Crystal, Case, Method, Remark, Result
hydroxylated hexagonal La2O3(0001) with a surface OH concentration of 10.0 × 10¹⁴ cm⁻², "surface O atom (bonded to H and 2 La, and to Zr of the adsorbate; level with the adsorbate-free surface's top heavy atom) beside the adsorbed product of the step O-Zr(NMe2)3* + H2O → O-Zr(NMe2)2(OH)* + HNMe2 (earlier: Zr(NMe2)4 binds at O-H and loses NMe2 as HNMe2), surface concentration Γ = 0.83 nm⁻²", r²SCAN ΔSCF on r²SCAN+rVV10 geometries, "its lab check passed, but had no case like this; one of several forms of this termination; the surface is metastable, as it has a lower form; the substrate's O line converged slowly; the product may have lower forms; a little less sure, as it converged slowly", XPS chemical shift of O 1s from the substrate component 2.64 eV; final-state contribution to the O 1s core-level shift relative to the substrate peak 1.33 eV
a-InGaZnO4 at a low density of 5.24 g/cm³, "O atom (of a hydroxyl; neighbours Zn at 2.03 Å (which has 4 O), Zn at 2.12 Å (5 O), In at 2.37 Å (5 O); H at 0.968 Å; 0.97 Å from the defect) at interstitial H (charge -1; as a hydroxyl; nearest metals Zn at 2.5 Å, Zn at 2.6 Å, In at 2.8 Å, Ga at 2.9 Å and Zn at 3.1 Å)", r²SCAN ΔSCF, "a learned potential made the glass; the structure isn't a minimum in HSE06; metals trap two of the electrons, and in HSE06 such forms are almost never as stable as charge +1; without the cell's charged background, about 0.2 eV higher per unit of positive charge", oxygen 1s core-level binding energy minus its mean value in the film without defects 1.62 eV
(100)-oriented orthorhombic Hf0.5Zr0.5O2 on amorphous SiO2, "O atom (bonded to 1 H at 0.96 Å, 2 Hf at 2.21 to 2.37 Å and 1 Zr at 2.29 Å; bonded to the added H; 4.5 Å into the orthorhombic Hf0.5Zr0.5O2 from the interface) at interstitial H (charge +1; 3.9 Å into the orthorhombic Hf0.5Zr0.5O2 from the interface) in a stack", r²SCAN ΔSCF on HSE06 geometries, atoms' shifts narrowly missed their lab check; one small model of the interface; the alloy is an ordered stand-in, "O 1s core-level binding energy shift, referenced to the mean line inside orthorhombic Hf0.5Zr0.5O2 without the defect 2.35 eV"
nitrogen-containing SiO2 on the ±(0001) surfaces of 4H-SiC, O atom (bonded to 2 Si at 1.63 to 1.64 Å with an angle of 119°; 3.6 Å from the defect's centre; 0.9 Å into the amorphous SiO2 from the interface at the Si face (0001) of 4H-SiC) at interstitial H (charge -1; 3.1 Å into the amorphous SiO2 from the interface at the Si face (0001) of 4H-SiC) in a stack, HSE06 ΔSCF, atoms' shifts narrowly missed their lab check; one small model of the interface, ΔEB(O 1s) referenced to the average line position inside the a-SiO2 layer without the defect -1.33 eV
Al2O3 film on the GaN(0001) substrate, O atom (bonded to 3 Al at 1.81 to 1.88 Å; 5.4 Å from the defect's centre; 3.2 Å into the amorphous Al2O3 from the interface at the Ga face (0001) of GaN) at an O vacancy (charge 0; 1.1 Å into the amorphous Al2O3 from the interface at the Ga face (0001) of GaN) in a stack, r²SCAN ΔSCF on HSE06 geometries, atoms' shifts narrowly missed their lab check; one small model of the interface; the glass has partly ordered; not converged with the cell's size, O 1s CLS vs. the same atom with the defect absent -0.13 eV
amorphous indium-gallium oxide (1:2 In:Ga), "O atom (of a hydroxyl; neighbours Ga at 1.88 Å (which has 4 O), In at 2.21 Å (5 O); H at 0.975 Å; 0.97 Å from the defect) at interstitial H (charge -1; as a hydroxyl; nearest metals Ga at 2.4 Å, Ga at 2.5 Å, Ga at 2.8 Å, In at 2.9 Å and In at 3.2 Å)", HSE06 ΔSCF on r²SCAN geometries, "a learned potential made the glass; metals trap two of the electrons, and in HSE06 such forms are almost never as stable as charge +1; includes a lasting rearrangement of the glass; without the cell's charged background, about 0.2 eV higher per unit of positive charge", oxygen 1s core-level binding energy minus its mean value in the film without defects 1.18 eV
Si(110)/SiO2/HfO2 stack, O atom (bonded to 1 Si at 1.62 Å and 1 Hf at 1.95 Å with an angle of 144°; 4.9 Å from the defect's centre; 2.0 Å into the amorphous SiO2 from the SiO2/HfO2 interface nearest the channel's upper face) at an O vacancy (charge 0; 0.6 Å into the amorphous SiO2 from the SiO2/HfO2 interface nearest the channel's upper face) in a stack, PBEsol ΔSCF on HSE06 geometries, atoms' shifts narrowly missed their lab check; one small model of the interface, O 1s CLS vs. the same atom with the defect absent -0.08 eV; initial-state component of the O 1s CLS vs. the same atom in the defect-free cell -0.07 eV; final-state component of the O 1s CLS vs. the same atom in the defect-free cell -0.01 eV
"amorphous mixed oxide of indium, gallium and zinc in the atomic proportions 1:4:1", "O atom (of a hydroxyl; neighbours Ga at 1.94 Å (which has 5 O), In at 2.36 Å (6 O); H at 0.968 Å; 0.97 Å from the defect) at interstitial H (charge -1; as a hydroxyl; nearest metals Ga at 2.4 Å, Ga at 2.7 Å, In at 2.8 Å, In at 3.0 Å and Ga at 3.1 Å)", HSE06 ΔSCF on r²SCAN geometries, "a learned potential made the glass; metals trap two of the electrons, and in HSE06 such forms are almost never as stable as charge +1; without the cell's charged background, about 0.2 eV higher per unit of positive charge", oxygen 1s core-level binding energy minus its mean value in the film without defects 1.25 eV
Pt(111)-(2×2) with 0.25 ML of O in fcc sites, "O atom (in C2H3O; bonded to C, and to Pt of the surface) of reacted acetic acid (split into C2H3O (on O and Pt) and OH (on Pt)), surface concentration Γ = 0.94 nm⁻²", RPBE ΔSCF on r²SCAN+rVV10 geometries, not checked against measurements; other products may be lower, ΔBE(O 1s) vs. O bonded to C in AcOH(g) (adsorbate-free surface work function Φ added) -1.67 eV
amorphous indium-gallium oxide (1:5 In:Ga), "O atom (of a hydroxyl; neighbours Ga at 2.02 Å (which has 5 O), In at 2.11 Å (5 O); H at 0.979 Å; 0.98 Å from the defect) at interstitial H (charge -1; as a hydroxyl; nearest metals Ga at 2.4 Å, Ga at 2.5 Å, In at 2.6 Å, Ga at 3.0 Å and Ga at 3.1 Å)", r²SCAN ΔSCF, "a learned potential made the glass; metals trap two of the electrons, and in HSE06 such forms are almost never as stable as charge +1; without the cell's charged background, about 0.2 eV higher per unit of positive charge", oxygen 1s core-level binding energy minus its mean value in the film without defects 0.48 eV
amorphous Al2O3 on an amorphous InGaZn4O7 substrate, O atom (bonded to 3 Zn at 1.96 to 2.07 Å and 1 In at 2.15 Å; 2.7 Å from the defect's centre; 2.8 Å into the amorphous InGaZn4O7 from the interface) at an O vacancy (charge 0; 2.2 Å into the amorphous InGaZn4O7 from the interface) in a stack, PBEsol ΔSCF on HSE06 geometries, atoms' shifts narrowly missed their lab check; one small model of the interface, "ΔEB(O 1s) referenced to the average line position inside the a-InGaZn4O7 layer without the defect -0.39 eV; O 1s core-level shift in the initial-state approximation, relative to the average for atoms inside the amorphous InGaZn4O7 in the absence of the defect -0.34 eV; core-hole screening part of the oxygen 1s XPS peak shift from the mean position inside the defect-free amorphous InGaZn4O7 layer -0.05 eV"
α-cristobalite SiO2(101) with 4.9 single silanols per nm², "O atom (in C2H6OSSb; bonded to C and Sb; accepting an H bond from O) of the adsorbed product of the step O-Sb(OEt)2* + H2S → O-Sb(OEt)(SH)* + EtOH (earlier: Sb(OEt)3 binds at O-H and loses OEt as EtOH), coverage 0.61 per nm²", r²SCAN ΔSCF on r²SCAN+rVV10 geometries, "not checked against measurements; the product may have lower forms; less sure, as electrons probably drifted into a level that the hole pulls down", core-level O 1s binding-energy shift (relative to O bonded to C and Sb in gaseous Sb(OEt)3) 0.32 eV; final-state (screening) part of the O 1s shift (relative to O bonded to C and Sb in gaseous Sb(OEt)3) -0.69 eV
"amorphous mixed oxide of indium, gallium and zinc in the atomic proportions 2:1:1", "O atom (neighbours Ga at 1.87 Å (which has 4 O), In at 2.14 Å (6 O), In at 2.24 Å (5 O), In at 2.32 Å (4 O); 2.65 Å from the defect) at an O vacancy with one H 2.9 Å away (charge -1; as H on metal; the missing O was bonded to 2 In, 1 Ga and 1 Zn; the metals nearest to the vacant site are Ga at 1.6 Å, In at 1.9 Å, Zn at 2.3 Å, In at 2.3 Å and Zn at 3.0 Å)", HSE06 ΔSCF on r²SCAN geometries, "not checked against measurements; a learned potential made the glass; it may ionize in a larger cell; metals trap two of the electrons, and in HSE06 such forms are almost never as stable as charge +1; without the cell's charged background, about 0.2 eV higher per unit of positive charge", oxygen 1s core-level binding energy minus its mean value in the film without defects -0.36 eV
clean (110)-oriented GaAs surface, "O atom (bonded to Ru, and to As and Ga of the surface) of intact adsorbed RuO4, surface concentration Γ = 0.74 nm⁻²", r²SCAN ΔSCF on r²SCAN+rVV10 geometries, "not checked against measurements; partly dissociated, with a bond stretched by over 18%; a bond of the surface opens; less sure, as electrons probably drifted into a level that the hole pulls down", O 1s binding energy minus that of O bonded to Ru in gaseous RuO4 -3.44 eV; screening contribution to the O 1s binding energy shift with respect to O bound to Ru in gaseous RuO4 -2.31 eV
amorphous In-Ga-Zn oxide (In:Ga:Zn = 2:3:1), "O atom (neighbours Ga at 1.81 Å (which has 4 O), In at 2.14 Å (5 O), In at 2.17 Å (4 O); 3.38 Å from the defect) at an O vacancy (charge 0; the missing O was bonded to 3 In; nearest metals In at 1.8 Å, In at 2.0 Å, In at 2.5 Å, Zn at 3.4 Å and Ga at 3.5 Å)", LAK ΔSCF on r²SCAN geometries, not checked against measurements; a learned potential made the glass, oxygen 1s core-level binding energy minus its mean value in the film without defects -0.79 eV
SiO2 on Si(110), O atom (bonded to 2 Si at 1.63 to 1.67 Å with an angle of 134°; 2.9 Å from the defect's centre; 0.3 Å into the amorphous SiO2 from the interface) at a Si dangling bond (backed by two O and one Si) with added OH (charge 0; 1.6 Å into the amorphous SiO2 from the interface) in a stack, r²SCAN ΔSCF on HSE06 geometries, atoms' shifts narrowly missed their lab check; one small model of the interface, ΔEB(O 1s) referenced to the average line position inside the a-SiO2 layer without the defect -0.89 eV